{"compound": "bare ruthenium(0001) versus amorphous SiO2, OH coverage 4.1 nm⁻²", "system": "initial uptake of RuO4 after the inhibitor butyl(dimethylamino)dimethylsilane (100 Pa; a layer with a one-molecule gap in each cell wherever it stays), under 10 Pa of precursor", "method": "transition-state theory on rev-vdW-DF2//r²SCAN+rVV10 (no better than guessing on published processes)", "remark": "this method missed its lab check on sticking probabilities; first steps on ideal surfaces, not a film's selectivity; one patch of a glass that a learned potential made; the limits are for a further step that takes 1 s or no time; the slab has a lower form; this approach missed its lab check on selectivity; uptake on Ru(0001) may be too high; uptake on SiO2 may be too high", "lower limit of log_10[R_uptake(Ru(0001))/R_uptake(SiO2)] at 350 °C": 8.5, "upper limit of log10 of the uptake rate on Ru(0001) over that on SiO2 at 350 °C": 10.5}